DFT results

At the r2SCAN+rVV10 level, β-cadmium diphosphide in P43212, no. 96 shows a magnetic moment of 0.0 μB per atom.

At the r2SCAN meta-GGA level, CaLaHg6 in P-6m2, no. 187 shows a magnetic moment of 0.0 μB per atom.